DFT results

When a (110)-cut slab of TaAu2Cu intermetallic (about 8 Å thick, with silver in place of the outermost gold) is calculated with HISS+SOC, the work function φ is 4.10 eV.

We ran r2SCAN+rVV10 on the (010) surface of MgY3Pd2CuAl2 (Amm2) (18.5 Å film) and found that its work function φ is 3.01 eV.

When the (001) surface of AuSn (Pnma) (11.1 Å film) is calculated with TASK, the work function φ is 3.92 eV.

When a (10-10)-oriented surface of Fe2Co2PtNi intermetallic (No. 164) (film 10.5 angstroms in thickness) is calculated with PBEsol, the work function φ is 4.35 eV.

We ran PBEsol on a (101)-oriented surface of Sc3Rh2Al intermetallic (No. 123) (film 12.3 angstroms in thickness) and found that its work function φ is 3.69 eV.

We ran LDA on a (110)-oriented surface of La2Ni2Au intermetallic (No. 65) (film 11.3 angstroms in thickness) and found that its work function φ is 2.95 eV.

When the (100) surface of MgPt2In (I4/mmm) (6.2 Å film) is calculated with HISS, the work function φ is 4.15 eV.

We ran rev-vdW-DF2 on the (110) surface of HfNb2CN2 (I4mm) (4.4 Å film) and found that its work function φ is 3.26 eV.

When a (001)-oriented surface of Ta6W5Al intermetallic (No. 71) (film 13.6 angstroms in thickness) is calculated with r²SCAN, the work function φ is 5.01 eV.

When a (110)-cut slab of Ti3Fe2Pd intermetallic (~8 Å thick, indexed on the ordered crystal's axes, outermost Fe replaced by Mn) is calculated with PBEsol, the work function φ is 4.53 eV.

When a (001)-oriented surface of CoSn4 intermetallic (No. 142) (film 11.5 angstroms in thickness) is calculated with r²SCAN, the work function φ is 4.48 eV.

We ran r²SCAN on a (10-10)-oriented surface of Y3Ni2AuIn3 intermetallic (No. 189) (film 19.5 angstroms in thickness) and found that its work function φ is 3.45 eV.

We ran BLYP on a (100)-oriented surface of Mg3Rh2Zn4 intermetallic (No. 12) (film 4.2 angstroms in thickness) and found that its work function φ is 3.14 eV.

We ran PBEsol on the (10-10) surface of In5Bi (R32) (6.6 Å film) (remark: doubtful: the cells may differ in a second way, such as a distortion that only some of them made, so their differences needn't come from the stated change) and found that its work function φ is 3.99 eV.

We ran r²SCAN on a (110)-oriented surface of Ba5Ga intermetallic (No. 123) (film 8.8 angstroms in thickness) and found that its work function φ is 2.39 eV.

We ran rev-vdW-DF2 on a 2D sheet of Ge1 Se3 Sn1 (No. 162) (2 ML) and found that its work function φ is 5.33 eV.

When the (100) surface of ScFe4As2 (P42/mnm) (10.4 Å film) is calculated with LDA, the work function φ is 4.60 eV.

We ran LDA on a (0001)-oriented surface of manganese metal (Mn) (No. 194) (film 9.9 angstroms in thickness) and found that its work function φ is 5.39 eV. Experiment gives Mn (α, I-43m) a work function of 3.83 eV.

When a (11-20)-oriented surface of RhPtCu2 intermetallic (No. 160) (film 5.3 angstroms in thickness) is calculated with r²SCAN, the work function φ is 4.81 eV.

We ran r²SCAN on a (11-20)-oriented surface of lanthanum bismuth sulfide (La2BiS) (No. 166) (film 10.9 angstroms in thickness) and found that its work function φ is 2.97 eV.

When a (100)-oriented surface of hafnium titanium carbide (HfTi2C) (No. 65) (film 9.2 angstroms in thickness) is calculated with PBEsol, the work function φ is 4.11 eV.

We ran HSE06 on a (10-11) film of AgCu2Sn4 (about 7 Å thick (on the ordered crystal's own axes), with Bi for the outermost Sn) and found that its work function φ is 4.29 eV.

When a (110)-oriented surface of Ru2Ir3Zn intermetallic (No. 123) (film 3.8 angstroms in thickness) is calculated with r²SCAN, the work function φ is 5.16 eV.

We ran HSE12 on a (110)-oriented surface of lead diselenide (PbSe2) (No. 205) (film 7.6 angstroms in thickness) (remark: doubtful) and found that its work function φ is 5.04 eV.

When a (100)-oriented surface of lanthanum iridium rhodium antimonide (LaIrRhSb2) (No. 129) (film 4.6 angstroms in thickness) is calculated with r2SCAN+SOC, the work function φ is 3.67 eV.

When the (100) surface of UVC2 (Pnma) (11.0 Å film) is calculated with r²SCAN (remark: doubtful), the work function φ is 3.26 eV.

We ran r2SCAN+SOC on a (10-10)-oriented surface of Sc3Rh2In3 intermetallic (No. 189) (film 12.8 angstroms in thickness) and found that its work function φ is 3.49 eV.

When a (001)-oriented surface of Po1 Se3 (No. 229) (film 14.7 angstroms in thickness) is calculated with HSE06 (remark: doubtful), the work function φ is 5.28 eV.

When Zr-site Sc in a sheet of zirconium tin selenide (ZrSnSe4) (substitution level 1/4) is calculated with r²SCAN, the work function φ is 6.45 eV.

When a 2D sheet of S2 Se4 Sn2 V1 (No. 8) (2 ML) is calculated with rVV10, the work function φ is 5.79 eV.

When the (010) surface of CoPt2Ni3 (Cm) (5.3 Å film) is calculated with PBEsol (remark: doubtful: the cells may differ in a second way, such as a distortion that only some of them made, so their differences needn't come from the stated change), the work function φ is 5.01 eV.

We ran PBEsol on a (110)-cut slab of MoPtPd intermetallic (~11 Å thick, indexed on the ordered crystal's axes, outermost Pd replaced by Ni) and found that its work function φ is 5.16 eV.